{"formula": "Ag3FrRb2Sb2", "sg": "R-3m", "xc": "B1WC", "volume [A^3/atom]": 33.9}
{"formula": "IrN2", "sg": "P21/c", "case": "+1.2% biaxial strain in the (010) plane", "xc": "HSE06", "volume [A^3/atom]": 9.2}
{"formula": "S2Te", "sg": "P-3m1", "xc": "PET-OMat-S+D3(BJ) (machine-learned potential)", "volume [A^3/atom]": 23.9}
{"formula": "Cd2STe", "sg": "R-3m", "xc": "PBEsol", "volume [A^3/atom]": 23.2}
{"formula": "Ba2AgO3", "sg": "Immm", "xc": "GAM", "volume [A^3/atom]": 19.4}
{"formula": "Cu5Sn", "sg": "R32", "xc": "PBEsol", "volume [A^3/atom]": 13.0}
{"formula": "Nb3O8W", "sg": "Pm-3m", "case": "+2.4% [111] uniaxial strain", "xc": "HSE06", "volume [A^3/atom]": 10.0}
{"formula": "antiperovskite OSnSr3", "xc": "optPBE-vdW", "volume [A^3/atom]": 27.7}